Calculated properties

According to r²SCANh, KLiO₂ (space group Cmme) has a net magnetic moment μ of 0.0 μB per atom. At the r²SCAN level, Re3Tc5OsGe (space group Pmn21) shows a net magnetic moment μ of 0.0 μB per atom. At the r²SCAN level, Cr2Cu5Ga3 (space group P21/m) shows a net magnetic moment μ of 0.0 μB per atom. According to r²SCAN, CuHg(SeO₃)₂ (space group P2₁/c) has a net magnetic moment μ of 0.0 μB per atom. At the SCAN level, LiB3C3N2 (space group Pnma) shows a net magnetic moment μ of 0.0 μB per atom. According to r²SCAN, WCu₃ (space group P2₁) has a net magnetic moment μ of 0.0 μB per atom. According to r²SCAN, Pd₇In (space group Fm3̄m) has a net magnetic moment μ of 0.0 μB per atom. According to r²SCAN+U+rVV10, Bi₂VO₄ (space group P1) (remark: the magnetic order is undecided) has a net magnetic moment μ of 0.0 μB per atom. At the r²SCAN+rVV10 level, Sn₂NbTe₆ (space group P1̄) shows a net magnetic moment μ of 0.0 μB per atom. According to r²SCAN, ZrRuO₄ (space group P2/m) has a net magnetic moment μ of 0.0 μB per atom. According to r²SCAN+rVV10, GeTaWS₇ (space group Pm) has a net magnetic moment μ of 0.0 μB per atom. At the r²SCAN+U level, GaTiO₃ (space group Pbam) shows a net magnetic moment μ of 0.0 μB per atom. At the r²SCAN level, Cu3ScO3 (space group P-1) shows a net magnetic moment μ of 0.0 μB per atom. According to r²SCAN, Co3O2F4 (space group P42/mnm) has a net magnetic moment μ of 0.0 μB per atom. At the r²SCAN level, Hf5BAs3 (space group P63/mcm) shows a net magnetic moment μ of 0.0 μB per atom. At the r²SCAN+rVV10 level, HfTiMnNiSi2 (space group P21/m) shows a net magnetic moment μ of 0.0 μB per atom. According to r²SCAN, MgZnBe₄N₄ (space group C2/m) has a net magnetic moment μ of 0.0 μB per atom. At the r²SCAN level, TiCo3B (space group P4/mbm) shows a net magnetic moment μ of 0.7 μB per atom. At the r²SCAN level, CoNiGaAs (space group Pmn2₁) shows a net magnetic moment μ of 0.0 μB per atom. According to r²SCAN, NiTi₂NbN₅ (space group C2/m) has a net magnetic moment μ of 0.0 μB per atom. At the r²SCAN level, V₄MoS₄ (space group I4/m) shows a net magnetic moment μ of 0.0 μB per atom. According to r²SCAN, GaBS₃ (space group R3̄c) has a net magnetic moment μ of 0.0 μB per atom. According to r²SCAN+U, Ni₂ZrO₄ (space group Pc) (remark: the magnetic order is undecided) has a net magnetic moment μ of 0.1 μB per atom. At the r²SCAN+rVV10 level, Al₂TiS₄ (space group P3̄m1) (remark: the magnetic order is undecided) shows a net magnetic moment μ of 0.0 μB per atom. At the r²SCAN level, AgGeF3 (space group P3) shows a net magnetic moment μ of 0.0 μB per atom. At the r²SCAN+rVV10 level, Bi₂GeS₅ (space group C2/c) shows a net magnetic moment μ of 0.0 μB per atom. According to r²SCAN, Cu₈Bi (space group C2/m) has a net magnetic moment μ of 0.0 μB per atom. At the PBEsol level, TcCo₂Pt (space group Cmcm) (remark: the magnetic order is undecided) shows a net magnetic moment μ of 0.0 μB per atom. According to r²SCAN, Th2OsS (space group Cmcm) has a net magnetic moment μ of 0.0 μB per atom. According to r²SCAN+rVV10, YMoSbO₇ (space group P2₁2₁2₁) has a net magnetic moment μ of 0.0 μB per atom. At the r²SCAN+rVV10 level, Bi₂O₃ (space group Cm) shows a net magnetic moment μ of 0.0 μB per atom. According to r²SCAN, Ta₄CrSi₃ (space group I4/mcm) has a net magnetic moment μ of 0.0 μB per atom.